Computed values

| formula | space group | case | theory | remark | result |
|---|---|---|---|---|---|
| hydrogenated amorphous silicon, with 10% H (modelled as H12Si108) | - | reaction Si-Si + HF → Si-F + H-Si of one molecule with one Si-Si bond, at the bond with the lowest transition state found | rev-vdW-DF2 on r²SCAN+rVV10 geometries | barely checked against measurements; a learned potential made the glass; probably about 0.2 eV too low, to judge by coupled cluster on molecules | activation barrier ΔE‡ referenced to the molecule's most stable precursor state at the bond 0.19 eV |
| the transition state of the gas-phase reaction C6H5NH2 + cyclo[OSiH2OSiH2OSiH2OSiH2] → C6H5NHSiH2OSiH2OSiH2OSiH2OH | - | singlet path; second reactant: a molecular model of a siloxane ring of four Si; surface modeled: silica | ωB97X-D3(BJ) | - | imaginary frequency magnitude 201 cm-1; Hirshfeld charge of the first reactant fragment 0.36 e |
| polar orthorhombic (Pca21) Hf0.5Zr0.5O2 with Y on 6.25% of the cation sites and F on 3.12% of the anion sites | - | stress-free, one quasi-random Hf15Zr15Y2O62F2 cell | r²SCAN | not checked against measurements | B<sub>H</sub> 208 GPa; Hill shear modulus, G<sub>H</sub> 107 GPa |
| wurtzite beryllium oxide | - | Ru<sub>Be</sub> | HSE06 | - | closest ruthenium–oxygen distance, charge state +3 1.75 Å; off-centre displacement of the Ru atom at charge +3 0.30 Å; closest ruthenium–oxygen distance, charge state +2 1.83 Å; off-centre displacement of the Ru atom at charge +2 0.27 Å; closest ruthenium–oxygen distance, charge state +1 1.91 Å; off-centre displacement of the Ru atom at charge +1 0.30 Å |
| amorphous SiO<sub>2</sub> film surface with an areal OH density of 4.1/nm² | - | reaction [C4H9O3P]H* + HfCl4 → [C4H9O3P]HfCl3* + HCl at a full inhibitor layer of butylphosphonic acid (bound by BuPO3H2 + OH* → PC4H10O3* + H2O; 3.4 per nm²), less one molecule per cell,, 1.45 nm² of surface per supercell | r²SCAN+rVV10 | not checked against measurements; from a constrained structure, not a true saddle; one patch of a glass that a learned potential made; the constraint may raise the top; the products lie above the transition state; the slab has a lower form | apparent barrier (transition state vs. separated reactants) -1.75 eV |
| bare RuAl (110) substrate | - | surface Al atom (bonded to 6 Ru and 2 Al, and to Si of the adsorbate; 0.2 Å above the adsorbate-free surface's top heavy atom) beside reacted SiH3(NiPr2) (split into C6H15NSi (on Al and Ru) and 2 × H (on Ru)), surface coverage 1.00 nm⁻² | r²SCAN+rVV10 | other products may be lower | smallest bonded Al–Ru distance 2.57 Å; largest bonded Al–Ru distance 2.69 Å; minimum bond distance r<sub>min</sub>(Al–Al) 2.97 Å; maximum Al–Al bond length 3.01 Å; distance from surface Al to the bonded Si atom of the adsorbate 2.62 Å |
| rutile TiO<sub>2</sub> supercell (12 formula units) containing 1 oxygen vacancy and 2 Sc substituting for Ti | - | lowest-energy configuration found, zero stress, space group Pm, axes of the ideal rutile cell with a ≤ b | r²SCAN+rVV10 | not checked against measurements; the rutile cell can't hold a distortion that may lower it | length of lattice vector a 4.618 Å; unit cell parameter b 4.618 Å; c lattice parameter 3.025 Å; formula unit volume V<sub>fu</sub> 32.22 Å3; max. cell-angle deviation from 90° 2.4 deg |
| CoSi<sub>2</sub> (cobalt disilicide) | Fm-3m, No. 225 | interstitial silver diffusion | optB86b-vdW on r²SCAN geometries | not checked against measurements; a lower path may be missing | migration barrier in all three dimensions 2.74 eV; E<sub>sol</sub> of Ag at the highest saddle point (μ_Ag = E<sub>bulk</sub>) 5.05 eV; interstitial migration energy E<sub>m</sub> along a path that never takes a substitutional site 3.31 eV |
| dissociation of adsorbed AlH(Me-amd) into adsorbed AlH and adsorbed Me-amd on Al/Ni-terminated NiAl(110) | - | Me-amd: N,N'-dimethylacetamidinate | r²SCAN+rVV10//rev-vdW-DF2 | the same calculation in rev-vdW-DF2 missed its lab check; the saddle has no imaginary mode on a rigid slab | transition-state energy relative to the adsorbed reactant 1.46 eV |
| W (tungsten) | Im-3m, No. 229 | freestanding 1.28-nm-diameter nanowire oriented along the [110] direction, periodic cell containing 36 atoms | PBEsol on rescaled r²SCAN geometries | - | DOS at E<sub>F</sub> 0.881 states/(eV atom) |
| amorphous In-Ga-Zn oxide (In:Ga:Zn = 1:1:4) | - | Zn atom (neighbours O at 1.95, 1.96 and 1.98 Å; H at 1.70 Å; nearest metal Zn at 2.86 Å; 1.7 Å from the defect) at an O vacancy holding one H (charge +1; as H on metal; the missing O was bonded to 4 Zn; nearest metals Zn at 1.9 Å, Zn at 2.1 Å, Zn at 2.4 Å, Zn at 2.8 Å and Zn at 2.9 Å) | LAK on r²SCAN geometries | such values missed their lab check; a learned potential made the glass | ⁶⁷Zn quadrupole coupling C_Q (eQV_zz/h) -5.9 MHz; η<sub>Q</sub> 0.59 |
| Mo(110) with a terrace I density of 0.9 per nm² | - | etch step *MoI + *I → MoI2(g) (the Mo is an adatom, and takes I from the terrace), periodic surface cell, 1.12 nm² in area | r²SCAN+rVV10 | not checked against measurements | ΔE<sub>rxn</sub> (to adsorbed products) 0.13 eV |